DFT results

SCAN gives monoclinic BaSbAsP (Cm) (remark: doubtful: it includes the strain energy of another functional's geometry) a formation energy referenced to the C2/m phases of BaAs2P and BaSb2P of 16.43 meV/atom.